DFT results

We ran r2SCAN on an ordered alloy with manganese at a site fraction x = 1/16 on the tungsten sublattice of W (Im-3m) (W15Mn (Pm-3m), neutral cell) and found that its mean lattice constant a (of the host's cell) is 3.157 Å and its magnetic moment of Mn is 3.01 μB.